Within HSE06 hybrid DFT, a (001)-oriented surface of Y2Zr2N3 (C2/m, no. 12) (16.6 Å film) (remark: doubtful: it includes the strain energy of another functional's geometry) is found to have a surface formation energy of 1.80 J/m2.

A (001)-oriented surface of YAgS2 (P-421m, no. 113) (4.1 Å film) was studied in DFT (PBEsol), where its surface formation energy equals 0.39 J/m2.

Within EAM (force field), a (110)-oriented surface of Co2Pt2Cu (Imm2, no. 44) (4.3 Å film) is found to have a surface formation energy of 2.27 J/m2.

A (110)-oriented surface of Ag4Al (I4/m, no. 87) (4.5 Å film) was studied in DFT (PBEsol), where its surface formation energy equals 1.27 J/m2.

A (11-20)-oriented surface of EuAl2Ge2 (P-3m1, no. 164) (8.4 Å film) was studied in r2SCAN meta-GGA, where its surface formation energy equals 0.91 J/m2.

A (100)-oriented surface of Sr2Ag2In (C2/c, no. 15) (20.5 Å film) was studied in r2SCAN meta-GGA, where its surface formation energy equals 0.60 J/m2.

The (100) surface of SrMg2PtGa (I4mm) (6.6 Å film) was studied in DFT (PBEsol), where its surface formation energy equals 0.93 J/m2.

Within HSE06 hybrid DFT, a (100)-oriented surface of CsCu2Cl2I (P21/m, no. 11) (14.1 Å film) is found to have a surface formation energy of 0.10 J/m2.

Within DFT (PBEsol), a (11-20)-oriented surface of Ga5N2PAs2 (R3m, no. 160) (3.6 Å film) is found to have a surface formation energy of 0.28 J/m2.

Within SevenNet-l3i5 (machine-learned potential), a (010)-oriented surface of Au3In2Bi (Cmcm, no. 63) (11.5 Å film) is found to have a surface formation energy of 0.41 J/m2.

Within r2SCAN meta-GGA, a (001)-oriented surface of ZrTaW2C4 (P21/m, no. 11) (9.0 Å film) is found to have a surface formation energy of 1.48 J/m2.

A (10-11)-oriented surface of Y4Pd2Ag (R-3m, no. 166) (4.2 Å film) was studied in PET-OMat-S (machine-learned potential), where its surface formation energy equals 0.86 J/m2.

Within PBEsol+D3(BJ), a (0001)-oriented surface of MgCu2Zn4 (R-3m, no. 166) (18.5 Å film) (remark: doubtful: it includes the strain energy of another functional's geometry) is found to have a surface formation energy of 1.99 J/m2.

Within PBEsol+D3, a (100)-oriented surface of Cs2MgI4 (I4/mmm, no. 139) (11.6 Å film) (remark: doubtful: it includes the strain energy of another functional's geometry) is found to have a surface formation energy of 0.24 J/m2.

The (100) surface of CsH2I (Pmmn) (10.8 Å film) was studied in r2SCAN+rVV10, where its surface formation energy equals 0.19 J/m2.

Within r2SCAN meta-GGA, a (11-20)-oriented surface of Pt2NiSi4 (R-3m, no. 166) (7.5 Å film) is found to have a surface formation energy of 1.39 J/m2.

A (010)-oriented surface of FePd5 (Cmmm, no. 65) (17.2 Å film) was studied in MEAM (force field), where its surface formation energy equals 1.78 J/m2.

Within PET-OMAD-S (machine-learned potential), a (100)-oriented surface of rubidium silver bismuth chloride (Rb2AgBiCl6) (I4/m, no. 87) (3.7 Å film) is found to have a surface formation energy of 0.22 J/m2.

A (010)-oriented surface of TaPd6Cu5 (Cmmm, no. 65) (5.9 Å film) was studied in r2SCAN meta-GGA, where its surface formation energy equals 1.61 J/m2.

Within r2SCAN meta-GGA, the (110) surface of RuFeP4 (P2/m) (7.3 Å film) is found to have a surface formation energy of 1.64 J/m2.

A (010)-oriented surface of Y2RhSn (P21/m, no. 11) (7.7 Å film) was studied in r2SCAN meta-GGA, where its surface formation energy equals 1.24 J/m2.

A (101)-oriented surface of Pt3Ga (I4/mcm, no. 140) (6.7 Å film) was studied in TM (remark: doubtful: it includes the strain energy of another functional's geometry), where its surface formation energy equals 2.00 J/m2.

Within vdW-DF-C09, a (10-11)-oriented surface of SrLa2 (P-3m1, no. 164) (18.6 Å film) is found to have a surface formation energy of 0.95 J/m2.

Within DFT-LDA, a (001)-oriented surface of Pt4Ag (C2/m, no. 12) (12.0 Å film) (remark: doubtful: it includes the strain energy of another functional's geometry) is found to have a surface formation energy of 2.47 J/m2.